gaseous ZrPhCl3 (name: trichloro(phenyl)zirconium) was studied in G0W0@ωB97X-D3(BJ)//ωB97X-D3(BJ) (remark: not checked against measurements), where its binding energy of occupied level 7 (counted from the highest, with levels of like energy grouped) equals 12.9 eV, its binding energy of occupied level 8 (counted from the highest, with levels of like energy grouped) equals 13.1 eV, its binding energy of occupied level 9 (counted from the highest, with levels of like energy grouped) equals 13.9 eV, its binding energy of occupied level 10 (counted from the highest, with levels of like energy grouped) equals 14.8 eV, its binding energy of occupied level 11 (counted from the highest, with levels of like energy grouped) equals 15.3 eV and its binding energy of occupied level 12 (counted from the highest, with levels of like energy grouped) equals 15.8 eV.
Within HSE06-D3//r2SCAN+rVV10, SiMe3(NMe2) adsorbed on bare rutile GeO2(110) (molecular adsorption, coverage 0.93 nm⁻²) (remark: not checked against measurements; depends on the slab's thickness; at best metastable, as a reacted form is lower in r2SCAN+rVV10) is found to have an adsorption energy (negative if bound) of -1.26 eV.
Within r²SCAN, S substituting for Ni at the coincidence interface of Si-terminated NiSi2(111) with Ta-terminated WC-type TaN(0001) (one solute atom per 0.88 nm², matched at 7:12 surface cells, rotated by 10.9°, TaN strained by -1% and -1%) (remark: not checked against measurements; an idealized interface, with no sites tried inside the TaN; the host has moments that may be an artifact; the conductor would break within itself first) is found to have a free-surface segregation energy from a substitutional site in bulk NiSi2 (negative if bound) (solute on the TaN fracture surface) of -6.12 eV.
a single Ag adatom at a B step (with a triangular microfacet) of Zn(0001) was studied in transition-state theory on PBEsol with r2SCAN+rVV10's prefactor (remark: the same calculation in r2SCAN+rVV10 missed its lab check on barriers), where its rate per path of descending the step by a hop (25 °C) equals 5.3e+10 s⁻¹.
Within ωB97M-V//ωB97X-D3(BJ), the gas-phase silylation Rh(hfac)(CO)2 + SiHCl3 → Rh(SiCl3)(CO)2 + Hhfac (Hhfac: hexafluoroacetylacetone (enol), hfac: hexafluoroacetylacetonate) (remark: not checked against measurements) is found to have a transition-state enthalpy at 298 K (relative to the separated reactants, singlet path, step 2 of 2) of 85.5 kJ/mol.
An In atom (with a share of the trapped electrons; neighbours O at 2.10, 2.13 and 2.14 Å; nearest metal In at 2.74 Å; 3.69 Å from the defect) at interstitial H (charge -1; as a hydroxyl; nearest metals Zn at 2.5 Å, In at 2.5 Å, In at 2.7 Å, In at 2.8 Å and In at 3.0 Å) in amorphous In-Ga-Zn-O (In:Ga:Zn = 4:1:1) was studied in r²SCAN (remark: not checked against measurements; a learned potential made the glass; metals trap two of the electrons, and in HSE06 such forms are almost never as stable as charge +1; includes a lasting rearrangement of the glass; without the cell's charged background, about 0.2 eV higher per unit of positive charge; with the core hole its sign may differ), where its initial-state In 1s binding-energy shift (relative to its element's mean in the defect-free film) equals 0.44 eV and its initial-state In 1s binding-energy shift (relative to the same atom without the defect) equals 0.31 eV.
The reaction PH3(g) → PH2* + H* (dissociative adsorption; PH2 goes to the Al atom and H to the Sb atom) at two bonded surface atoms (bare Al and bare Sb) on clean (110) face of AlSb (1.61 nm² surface cell) was studied in transition-state theory on rev-vdW-DF2//r2SCAN+rVV10 (remark: r2SCAN+rVV10 missed its lab check on barriers), where its log10 of the rate of crossing the barrier in s⁻¹ (from the gas at 1 Torr, per free site, 400 °C) equals -0.1, its log10 of the rate of crossing the barrier in s⁻¹ (from the gas at 1 Torr, per free site, 550 °C) equals 0.5, its log10 of the rate of crossing the barrier in s⁻¹ (from the gas at 1 Torr, per free site, 700 °C) equals 0.9, its log10 of the rate constant of crossing the barrier in s⁻¹ (from the adsorbed state, 400 °C) equals 4.3, its log10 of the rate constant of crossing the barrier in s⁻¹ (from the adsorbed state, 550 °C) equals 5.9 and its log10 of the rate constant of crossing the barrier in s⁻¹ (from the adsorbed state, 700 °C) equals 7.0.
Within r²SCAN, a Zn atom (neighbours O at 1.94, 1.98, 2.00 and 2.09 Å; nearest metal Zn at 3.26 Å; 4.59 Å from the defect) at an O vacancy holding one H (charge 0; as H on metal; the missing O was bonded to 2 Ga and 1 Zn; nearest metals Ga at 2.1 Å, Ga at 2.5 Å, Zn at 2.7 Å, Ga at 3.4 Å and In at 3.4 Å) in InGaZnO4 in a low-density amorphous state at 5.24 g/cm³ (remark: a learned potential made the glass; this form is never the stable one in HSE06) is found to have a net s spin on the atom (in its PAW sphere) of 0.004 electrons, a net p spin on the atom (in its PAW sphere) of 0.003 electrons and a net d spin on the atom (in its PAW sphere) of 0.002 electrons.
Within LAK on r2SCAN geometries, a Zn atom (bonded to 4 O at 1.94 to 2.04 Å) in amorphous In-Zn-O with In:Zn = 1:2 (pristine, quenched model 3) (remark: such values missed their lab check; a learned potential made the glass) is found to have a quadrupole coupling C_Q of ⁶⁷Zn of 35.9 MHz.
polar Pca2₁ HfO2 with cation-site fractions of 6.25% Ba and 6.25% W (relaxed lattice parameters and positions (zero stress), one Hf28Ba2W2O64 SQS, no configurational averaging) was studied in r²SCAN (remark: not checked against measurements), where its lattice constant a equals 5.326 Å, its lattice constant b equals 5.091 Å and its lattice constant c equals 5.121 Å.
The etch step (*N)(*O)2SiF + HF(g) + NH3(g) → (*N)(*O)SiF2 + *OH + NH3(g) (HF breaking the Si-O back bond, with NH3 as the proton's relay) on a-Si2N2O (1.7 NH2 nm⁻², 3.4 OH nm⁻², 3.4 NH nm⁻²) (at the reacting Si, whose initial neighbours F, O, O and N sit at 1.59, 1.62, 1.62 and 1.70 Å, with cleavage of the 1.62 Å bond, lateral cell area 1.18 nm²) was studied in r2SCAN+rVV10 (remark: its edge-sharing tetrahedra may be unusually reactive; one patch of a glass that a learned potential made; one site of one small amorphous model; the surface is metastable, as it has a lower form), where its zero-point correction to the reaction energy (from the separated reactants to the separated products) equals 0.10 eV.
Within GGA-PBEsol, Ta diffusion along the coincidence interface of Cu(111) with Si-terminated 3C-SiC(111) (matched at 13:9 surface cells, rotated by 13.9°, SiC strained by -1.4% and -1.4%) (remark: the same calculation in r2SCAN missed its lab check; an idealized interface) is found to have an activation energy including any defect formation (along [-101]) of 3.06 eV, an activation energy including any defect formation (along [1-21]) of 3.06 eV, an activation energy in the easiest direction minus the bulk's of 1.09 eV and an activation energy in the easiest direction minus the bulk's, plus the segregation energy of 0.06 eV.
Within r²SCAN, interstitial H in amorphous In-Mg-O with an In/Mg atomic ratio of 5/1 (charge +1, hydroxyl O bonded to Mg at 2.10 and 2.11 Å and In at 2.21 Å, next O at 1.84 Å from H) (remark: a learned potential made the glass; this method's wavenumbers just missed their lab check) is found to have a harmonic O-H stretch wavenumber of 3498 cm-1, a O-H bond length of 0.975 Å and a Bader charge of H of 0.59 e.
Within r2SCAN+rVV10//rev-vdW-DF2, the reaction Al(iPr-amd)Cl2* → AlCl2* + iPr-amd* on Al/Cu-terminated η2-CuAl(001) (axes b < c < a) (iPr-amd: N,N'-diisopropylacetamidinate) (remark: this method puts whole depositions too far uphill) is found to have a reaction energy (each species adsorbed separately) of -0.04 eV.
Within r²SCAN, an added Ta atom in a-SiN:H (H content 20 at.%) (charge state +2, ground-state site in each structural model, averaged over models) (remark: the glass is a bond-switching model) is found to have a Bader charge of Ta of 2.07 e and a net spin moment of 1 μB.
Within HISS, the complex formed by hafnium substituting for aluminum and a hydrogen interstitial defect in corundum (Al2O3) (total magnetization (μB): 0 for q = +2, 1 for q = +1, metastable minimum for q = +2) (remark: one charge is never the lowest (negative U); the pair isn't bound at some charges; such values missed their lab check) is found to have a vertical emission energy if radiative (electron capture at charge +2) of 1.46 eV, a vertical photoionization energy (electron release from charge +1) of 8.84 eV, a vertical emission energy if radiative (hole capture at charge +1) of 0.61 eV and a vertical photoionization energy (hole release from charge +2) of 7.98 eV.